Calculated properties

crystal & space group & case & functional & remark & result \\
\hline
Ti$_{2}$Rh & Cmcm & V$_\text{Ti}^{×}$ (next to 6 Rh and 8 Ti), 36-atom supercell, Ti-rich conditions & PET-OMat-S (machine-learned potential) & - & defect formation enthalpy ΔH$_{f}$ 2.17 eV \\
Cd$_{2}$Hg$_{2}$SSe$_{3}$ & P3m1 & - & HISS & - & calculated energy gap 0.92 eV \\
MoCr$_{2}$ & P6$_{3}$/mmc & (10$\bar{1}$0) surface, 12.4 Å thin film & TM & doubtful: it includes the strain energy of another functional's geometry & γ$_{surf}$ 3.51 J/m² \\
TaMo3S4Se4 & P1 & As substituting for Se (site 3 of 4), 1 in 8 & rVV10 & - & substitution energy 1.36 eV \\
LaYNiCu & Amm2 & (010) surface, 7.5 Å thin film & DFT-HSE06 & - & work function 2.95 eV \\
Zn$_{2}$As$_{2}$O$_{7}$ & P$\bar{1}$ & - & r2SCAN0 & - & calculated energy gap 5.22 eV \\
ordered GaP$_{0.125}$As$_{0.875}$ & Cm & Zn$_\text{Ga}$ (site 2 of 8), on 1 of 16 sublattice sites & PET-OMAD-S (machine-learned potential) & - & substitution energy 0.54 eV \\
Mg5Y & R32 & - & DFT-HSE06 & - & density of states N(E) averaged over approximately E$_{F}$ ± 0.2 eV 0.504 states/eV per atom \\